Calculated properties

DFT (r2SCAN) gives the W interstitial in sphalerite (ZnS) (remark: the spin is unsure; a lower state may be missing) a unpaired electrons (charge +3) of 3, a unpaired electrons (charge +2) of 2, a unpaired electrons (charge +1) of 1, a unpaired electrons (charge 0) of 0.0, a unpaired electrons (charge -1) of 3 and a local moment on the W atom (charge +3, in its PAW sphere) of 2.25 μB.
DFT (r2SCAN) predicts that vanadium substituting for Si in zincblende GeSi (F-43m) has a unpaired electrons (charge -1) of 2 and a local moment on the V atom (charge -1, in its PAW sphere) of 1.96 μB.
DFT (r2SCAN) gives Zn on Nb's site in B-Nb2O5 (C2/c) a unpaired electrons (charge +3) of 0.0, a unpaired electrons (charge +2) of 1, a unpaired electrons (charge +1) of 0.0, a unpaired electrons (charge -3) of 0.0 and a local moment on the Zn atom (charge +2, in its PAW sphere) of 0.02 μB.
DFT (r2SCAN) gives Pt substituting for La in hexagonal La2O3 (remark: the spin is unsure) a unpaired electrons (charge -3) of 0.0, a local moment on the Pt atom (charge +6, in its PAW sphere) of 0.79 μB, a local moment on the Pt atom (charge +5, in its PAW sphere) of 0.66 μB, a local moment on the Pt atom (charge +4, in its PAW sphere) of 0.37 μB and a local moment on the Pt atom (charge +2, in its PAW sphere) of 0.43 μB.
DFT (r2SCAN) gives vanadium substituting for Mg in Zn3MgSe4 (P-43m) (alloy with ordered site occupancies) a unpaired electrons (charge +1) of 2, a unpaired electrons (charge 0) of 3, a local moment on the V atom (charge +1, in its PAW sphere) of 1.94 μB and a local moment on the V atom (charge 0, in its PAW sphere) of 2.54 μB.
DFT (r2SCAN) predicts that the Ru interstitial in AlGa7As8 (F-43m) (alloy with ordered site occupancies) (remark: the spin is unsure; a lower state may be missing) has a unpaired electrons (charge +2) of 0.0, a unpaired electrons (charge +1) of 1, a unpaired electrons (charge 0) of 2, a local moment on the Ru atom (charge +1, in its PAW sphere) of 0.79 μB and a local moment on the Ru atom (charge 0, in its PAW sphere) of 1.49 μB.
r2SCAN+rVV10 predicts that the Ag interstitial in 2H-MoSe2 (remark: the spin is unsure; a lower state may be missing) has a unpaired electrons (charge +1) of 0.0, a unpaired electrons (charge 0) of 1 and a local moment on the Ag atom (charge 0, in its PAW sphere) of 0.06 μB.
r2SCAN+rVV10 predicts that Sc substituting for Mo in 3R-MoS2 (R3m) has a unpaired electrons (charge -1) of 0.0, a unpaired electrons (charge -2) of 1, a unpaired electrons (charge -3) of 0.0 and a local moment on the Sc atom (charge -2, in its PAW sphere) of 0.05 μB.
DFT (r2SCAN) gives Bi substituting for Al in Al8SbAs7 (F-43m) (ordered alloy, 16e, As×4 at 2.48 Å on average) a unpaired electrons (charge +2) of 0.0, a unpaired electrons (charge +1) of 1, a unpaired electrons (charge 0) of 0.0 and a local moment on the Bi atom (charge +1, in its PAW sphere) of -0.01 μB.
DFT (r2SCAN) predicts that interstitial Pt in Dy2O3 (Ia-3) (remark: the spin is unsure; a lower state may be missing; 4f moments left out) has a unpaired electrons (charge +4) of 0.0, a unpaired electrons (charge +3) of 1, a unpaired electrons (charge +2) of 0.0, a unpaired electrons (charge 0) of 0.0, a unpaired electrons (charge -2) of 0.0 and a local moment on the Pt atom (charge +3, in its PAW sphere) of 0.49 μB.
r2SCAN+rVV10 predicts that the C interstitial in CdMg3Te4 (P-43m) (alloy with ordered site occupancies) (remark: the spin is unsure; a lower state may be missing) has a unpaired electrons (charge +3) of 1, a unpaired electrons (charge +2) of 0.0, a unpaired electrons (charge +1) of 1, a unpaired electrons (charge 0) of 2, a unpaired electrons (charge -1) of 1 and a unpaired electrons (charge -2) of 0.0.
r2SCAN+rVV10 predicts that vanadium substituting for Cd in wurtzite CdSe has a unpaired electrons (charge +1) of 2, a unpaired electrons (charge 0) of 3, a local moment on the V atom (charge +1, in its PAW sphere) of 1.91 μB and a local moment on the V atom (charge 0, in its PAW sphere) of 2.50 μB.